Computed values

PbSrSiGeO6 (Pmmm) / PBEsol / hole mass (harmonic mean over directions) 0.613 m_e / energy of mixing from SrPbGe2O6 and SrPbSi2O6 in the P4/mmm structure 1.039 meV/atom
CdCl2 (P-4m2), 2D sheet, 3 layers / r2SCAN+rVV10 / hole mass (harmonic mean over directions) 1.226 m_e
ordered Sn0.25Ge0.5Si0.25O2 (Pm) / PBEsol / hole mass (harmonic mean over directions) 1.345 m_e
Sc3AlIn2N6 (C2/m) / r2SCAN / hole mass (harmonic mean over directions) 0.691 m_e / energy of mixing from ScInN2 and ScAlN2 in the C2/m structure 15.74 meV/atom
Al5InAs2P4 (P1) / PBEsol / hole mass (harmonic mean over directions) 0.289 m_e / energy of mixing from Al5InP6 and Al5InAs6 in the Cm structure 2.917 meV/atom
Ga3BP4 (P-43m) / PBEsol / hole mass (harmonic mean over directions) 0.325 m_e / shear modulus (Hill average) 64.74 GPa / Young's modulus (Hill average) 159.6 GPa / highest zone-centre vibration of the computed cell 588.5 cm⁻¹ / energy of mixing from GaP and BP in the F-43m structure 131.6 meV/atom / Poisson's ratio (Hill average) 0.233
TiHfPbSrO6 (I-4) / r2SCAN (remark: doubtful) / hole mass (harmonic mean over directions) 1.227 m_e
ordered Al0.625Ga0.375P0.125As0.875 (Cm) / PBE / hole mass (harmonic mean over directions) 0.181 m_e / energy of mixing from Ga8PAs7 and Al8PAs7 in the Cm structure 4.054 meV/atom
Ga2In4AsP5 (Cm) / LDA / hole mass (harmonic mean over directions) 0.116 m_e / energy of mixing from In2GaP3 and In2GaAs3 in the Imm2 structure -0.105 meV/atom
ordered Cd0.25Hg0.75I0.5Br1.5 (Pmm2) / PBE+D3(BJ) / hole mass (harmonic mean over directions) 0.632 m_e / energy of mixing from CdHg3I8 and CdHg3Br8 in the Pmm2 structure -3.525 meV/atom
ordered SrHf0.5Zr0.5O3 (I4/m) / r2SCAN / hole mass (harmonic mean over directions) 2.314 m_e
LiO4I (I41/a), 2D sheet, 3 layers / PBE+D3(BJ) (remark: doubtful) / hole mass (harmonic mean over directions) 6.789 m_e
SnBiSbTe4 (C2/m), sheet, 1 layer / r2SCAN+rVV10 / hole mass (harmonic mean over directions) 0.175 m_e
high-temperature tetragonal NbPO5 / LAK / hole mass (harmonic mean over directions) 2.017 m_e
WPb2O5 (C2/m) / PBEsol / hole mass (harmonic mean over directions) 2.456 m_e
GaMg2AgS4 (Pmn21) / mBJ / hole mass (harmonic mean over directions) 2.086 m_e
ordered ZrS0.5Se1.5 (Cm), 2D sheet, 2 layers / r2SCAN+D3(BJ) / hole mass (harmonic mean over directions) 0.216 m_e
H4MgCdO4 (C2/m) / r2SCAN+D3(BJ) (remark: doubtful) / hole mass (harmonic mean over directions) 1.200 m_e
ordered W0.5Mo0.5Te2 (C2/m), 2D sheet, 2 layers / rev-vdW-DF2 (remark: doubtful) / hole mass (harmonic mean over directions) 0.551 m_e
ordered W0.5Mo0.5O3 (Pmn21) / PBE / hole mass (harmonic mean over directions) 1.772 m_e
Sb4S3Se3 (Pm) / PBE+D3(BJ) / hole mass (harmonic mean over directions) 0.607 m_e
SnTiSi2O8 (P3m1) / PBEsol / hole mass (harmonic mean over directions) 1.705 m_e / highest zone-centre vibration of the computed cell 1138 cm⁻¹
Ni3Y2LuSb3 (P3m1) / PBE (remark: doubtful: the gap is so narrow that the bands may be inverted) / hole mass (harmonic mean over directions) 0.231 m_e
In3Se2S (Cm) / optB88-vdW / hole mass (harmonic mean over directions) 0.124 m_e
Ag4Li4SO3 (Imm2) / PBEsol / hole mass (harmonic mean over directions) 1.543 m_e
Cs2PbSnI6 (P4/mmm) / revPBE+D3(BJ) / hole mass (harmonic mean over directions) 0.059 m_e
ordered CdSe0.5S0.25Te0.25 (Pmm2) / PBE (remark: doubtful) / hole mass (harmonic mean over directions) 0.141 m_e
ordered Sb2S1.5Te1.25Se0.25 (Pm) / PBE+D3(BJ) / hole mass (harmonic mean over directions) 0.287 m_e / energy of mixing from Sb4S3Se3 and Sb4S3Te3 in the P21/m structure 4.875 meV/atom
Y2Sc6AlInN10 (Pm) / PBEsol / hole mass (harmonic mean over directions) 0.692 m_e / energy of mixing from YSc3InN5 and YSc3AlN5 in the R3m structure 9.987 meV/atom
InKS2 (I-42d) / PBEsol / hole mass (harmonic mean over directions) 0.717 m_e
ordered W0.5Mo0.5Te0.5S0.5Se (Pm) / LDA / hole mass (harmonic mean over directions) 1.035 m_e
2H-PbI2 / PBE+D3(BJ) / hole mass (harmonic mean over directions) 0.680 m_e